Calculated properties

Within HISS, O-deficient site (V_O) with added S close to the a-HfO2/a-InGaZn4O7 interface (0.2 Å deep in a-HfO2, measured from interface 1) (remark: one site in one model; the defect moves or rebonds away from this site; a lower structure may be missing; includes a wider rearrangement of the stack; not checked against measurements) is found to have a passivation reaction energy (negative if exothermic) exchanging atoms with orthorhombic S8 (Fermi level at mid-gap of amorphous InGaZn4O7) of -0.74 eV and an E_pass for H2S passivation with H2 evolution, negative if exothermic, EF = midgap of amorphous InGaZn4O7 of -0.25 eV.
O-deficient site (V_O) with added S close to the a-Al2O3/a-InGaZnO4 interface (1.5 Å deep in a-InGaZnO4, measured from interface 1) was studied in HISS (remark: one site in one model; a nearby site is lower; a lower state of another sort isn't counted; a lower structure may be missing; not checked against measurements), where its passivation reaction energy (negative if exothermic) exchanging atoms with orthorhombic S8 (Fermi level at mid-gap of amorphous InGaZnO4) equals -0.45 eV and its E_pass for H2S passivation with H2 evolution, negative if exothermic, EF = midgap of amorphous InGaZnO4 equals 0.05 eV.
Within r2SCAN, an O vacancy with added S near the interface of amorphous Al2O3 on amorphous In3GaZn2O8 (0.4 Å into the amorphous Al2O3 from interface 1) (remark: one site in one model; a lower structure may be missing; not checked against measurements) is found to have a passivation reaction energy (negative if exothermic) exchanging atoms with orthorhombic S8 (Fermi level at mid-gap of amorphous In3GaZn2O8) of 1.88 eV and an E_pass for H2S passivation with H2 evolution, negative if exothermic, EF = midgap of amorphous In3GaZn2O8 of 2.16 eV.
Within HISS, O-deficient site (V_O) with added S close to the a-SiO2/a-InGaZnO4 interface (1.3 Å deep in a-InGaZnO4, measured from interface 1) (remark: one site in one model; a lower structure may be missing; includes a wider rearrangement of the stack; not checked against measurements) is found to have a passivation reaction energy (negative if exothermic) exchanging atoms with orthorhombic S8 (Fermi level at mid-gap of amorphous InGaZnO4) of 0.02 eV and an E_pass for H2S passivation with H2 evolution, negative if exothermic, EF = midgap of amorphous InGaZnO4 of 0.51 eV.